First-principles data

| Compound | Symmetry | System | Functional | Remark | Result |
|---|---|---|---|---|---|
| AgPd4Ca2Sb3 | P-4m2 | - | TM | - | mean density of states in a window of roughly ±0.4 eV centred on E_F 0.451 states/eV per atom |
| Sc4GeAs2Se | P2/m | titanium incorporated on the scandium sublattice (Ti_Sc) (next to 3 As, 1 Ge and 2 Se), 25% Ti-doped | DFT-HSE06 | - | mean density of states in a window of roughly ±0.4 eV centred on E_F 0.260 states/eV per atom |
| Ga4CuRh3 | C2/m | cobalt incorporated on the rhodium sublattice (Co_Rh) (12-fold site), site fraction 1/12 | DFT-r2SCAN | - | mean density of states in a window of roughly ±0.4 eV centred on E_F 0.311 states/eV per atom |
| MnYB4 | Pbam | nickel incorporated on the manganese sublattice (Ni_Mn), site fraction 1/8 | DFT-HSE06 | doubtful: the cells may be in different spin or electronic states, so their differences needn't come from the stated change | mean density of states in a window of roughly ±0.4 eV centred on E_F 0.122 states/eV per atom; degree of spin polarisation around E_F 44.66 %; M_tot per cell 10.8 μ_B; highest spin moment of any atom 2.861 μ_B |
| AlAg7 | Fm-3m | - | MS-PBEl | doubtful | mean density of states in a window of roughly ±0.4 eV centred on E_F 0.248 states/eV per atom |
| Ta2ReS5Se | Cm | neutral S-on-Se antisite, 36-atom cell | HSE06+D3(BJ) | - | mean density of states in a window of roughly ±0.4 eV centred on E_F 0.318 states/eV per atom |
| Sn2Mg5 | Ibam | - | BLYP | - | mean density of states in a window of roughly ±0.4 eV centred on E_F 0.383 states/eV per atom |
| ZnAu11Ba | C2/m | indium incorporated on the gold sublattice (In_Au) (next to 8 Au and 2 Zn), 9.09% In-doped | AM05 | - | mean density of states in a window of roughly ±0.4 eV centred on E_F 0.262 states/eV per atom |
| Pu2O3 | P-3m1 | neutral H interstitial, 30-atom cell | PBEsol+U | doubtful | mean density of states in a window of roughly ±0.4 eV centred on E_F 0.435 states/eV per atom; degree of spin polarisation around E_F 100 % |
| Ga3Mn2 | P4/m | - | DFT-HSE06 | - | mean density of states in a window of roughly ±0.4 eV centred on E_F 0.375 states/eV per atom; degree of spin polarisation around E_F -24.45 %; highest spin moment of any atom 3.875 μ_B |
| Nb3B2 | P4/mbm | lutetium incorporated on the niobium sublattice (Lu_Nb) (6-fold site), 8.33% Lu-doped | DFT-r2SCAN | - | mean density of states in a window of roughly ±0.4 eV centred on E_F 0.369 states/eV per atom |
| Hf2TiInC | P2/m | Cd substituting for In, 1 in 6 | DFT-r2SCAN | - | mean density of states in a window of roughly ±0.4 eV centred on E_F 0.599 states/eV per atom |
| Rh2BaP2 | I4/mmm | - | DFT-PBEsol | - | mean density of states in a window of roughly ±0.4 eV centred on E_F 0.628 states/eV per atom |
| WRh | P-1 | - | r2SCAN+rVV10 | - | mean density of states in a window of roughly ±0.4 eV centred on E_F 0.718 states/eV per atom |
| AuCu3Ni10Ir2 | Pmmm | - | DFT-PBEsol | - | mean density of states in a window of roughly ±0.4 eV centred on E_F 1.560 states/eV per atom; energy relative to the composition-weighted average of IrNi5Cu2 and IrNi5Au2 in their Immm forms 6.518 meV/atom |
| Sn2CuAu | R-3 | iron incorporated on the copper sublattice (Fe_Cu) (next to 1 Au, 1 Cu and 6 Sn), site fraction 1/6 | DFT-PBEsol | - | mean density of states in a window of roughly ±0.4 eV centred on E_F 0.430 states/eV per atom; degree of spin polarisation around E_F -18.07 %; M_tot per cell 1.361 μ_B; highest spin moment of any atom 1.520 μ_B |
| V2AlTiC4 | P-1 | neutral aluminum vacancy (Vac_Al), 32-atom supercell | DFT-PBEsol | - | mean density of states in a window of roughly ±0.4 eV centred on E_F 0.318 states/eV per atom |
| CuAu-type IrNb | - | - | r2SCAN+SOC | - | mean density of states in a window of roughly ±0.4 eV centred on E_F 0.828 states/eV per atom |
| Pd2SeS3 | P21 | tellurium incorporated on the selenium sublattice (Te_Se), site fraction 1/4 | r2SCAN+rVV10 | - | mean density of states in a window of roughly ±0.4 eV centred on E_F 0.134 states/eV per atom |
| InMnTi2 | P4/mmm | zinc incorporated on the indium sublattice (Zn_In), site fraction 1/8 | DFT-HSE06 | - | mean density of states in a window of roughly ±0.4 eV centred on E_F 0.370 states/eV per atom |
| Ni3Pd3CoMn | P4mm | lithium incorporated on the nickel sublattice (Li_Ni) (next to 2 Co, 2 Mn, 6 Ni and 2 Pd), site fraction 1/12 | DFT-r2SCAN | doubtful | mean density of states in a window of roughly ±0.4 eV centred on E_F 0.702 states/eV per atom |
| A15 NiV3 | - | - | r2SCAN+rVV10 | - | mean density of states in a window of roughly ±0.4 eV centred on E_F 1.273 states/eV per atom |
| InCu2BaSeS3 | Cm | - | DFT-PBEsol | - | mean density of states in a window of roughly ±0.4 eV centred on E_F 0.323 states/eV per atom; energy relative to the composition-weighted average of BaCu2InS4 and BaCu2InSe4 in their I-42m forms 4.753 meV/atom |
| Nb3ZrMg4N8 | R-3m | - | DFT-PBEsol | - | mean density of states in a window of roughly ±0.4 eV centred on E_F 0.275 states/eV per atom |
| Mn4TiHf | F-43m | neutral hafnium-on-titanium antisite (Hf_Ti), 24-atom supercell | optB88-vdW | - | mean density of states in a window of roughly ±0.4 eV centred on E_F 1.257 states/eV per atom; degree of spin polarisation around E_F 24.63 %; M_tot per cell 10.83 μ_B; highest spin moment of any atom 0.797 μ_B |
| CoNi3Al4 | Pmmm | Zn substituting for Al (next to 4 Co and 4 Ni), 1 in 16 | DFT-HSE06 | - | mean density of states in a window of roughly ±0.4 eV centred on E_F 0.312 states/eV per atom |
| dimanganese boride | I4/mcm | oxygen incorporated on the boron sublattice (O_B), 12.5% O-doped | DFT-PBEsol | - | mean density of states in a window of roughly ±0.4 eV centred on E_F 0.998 states/eV per atom |
| BiAgPb | Cmc21 | - | DFT-r2SCAN | - | mean density of states in a window of roughly ±0.4 eV centred on E_F 0.301 states/eV per atom |
| Nb3TaC2 | Pmc21 | - | LAK | - | mean density of states in a window of roughly ±0.4 eV centred on E_F 0.274 states/eV per atom |
| In2Au3Sb | C2/m | neutral antimony-on-gold antisite (Sb_Au) (site 2 of 2), 36-atom supercell | DFT-HSE06 | - | mean density of states in a window of roughly ±0.4 eV centred on E_F 0.321 states/eV per atom |
| RhLaSi2 | P21/m | neutral silicon vacancy (V_Si) (6-fold site), 32-atom supercell | DFT-HSE06 | - | mean density of states in a window of roughly ±0.4 eV centred on E_F 0.330 states/eV per atom |
| ZrNbZn6 | P4/mmm | Ag substituting for Zn (next to 4 Nb and 8 Zn), 1 in 24 | BEEF-vdW | - | mean density of states in a window of roughly ±0.4 eV centred on E_F 0.604 states/eV per atom |